Simulation summary

Within rev-vdW-DF2, the reaction Cu(hfac)2* → Cu(hfac)* + hfac* on Cu(111) (hfac: hexafluoroacetylacetonate) (remark: this method missed its lab check) is found to have an activation barrier from the adsorbed reactant of 0.10 eV and an energy of the transition state relative to the gas-phase reactant of -1.55 eV. the dissociation of adsorbed SiI2OH into adsorbed SiI2 and OH on the Si-terminated (112) surface of tetragonal MoSi2 was studied in r2SCAN+rVV10//rev-vdW-DF2 (remark: the same calculation in rev-vdW-DF2 missed its lab check; the saddle is mainly another motion than the bond's breaking), where its activation barrier from the adsorbed reactant equals 0.18 eV.